Calculated properties

We ran DFT-LDA on an R-type WSe2 homobilayer switching from AbA BcB to AbA CaC stacking by interlayer sliding (ε_biaxial = -2%, registry given bottom first, anions in caps) (remark: not checked against measurements) and found that its energy of a shear domain wall (Frenkel-Kontorova model) is 1.090 eV/nm, its energy of a tensile domain wall (Frenkel-Kontorova model) is 1.691 eV/nm and its width of a tensile domain wall (Frenkel-Kontorova model) is 6.61 nm.
When a parallel bilayer of BN sliding from Ab Bc to Ab Ca stacking (under a vertical pressure of 4 GPa, sites lettered from the bottom, anions in capitals) is calculated with DFT-LDA (remark: not checked against measurements), the energy of a shear domain wall (Frenkel-Kontorova model) is 1.101 eV/nm, the energy of a tensile domain wall (Frenkel-Kontorova model) is 1.782 eV/nm and the width of a tensile domain wall (Frenkel-Kontorova model) is 7.13 nm.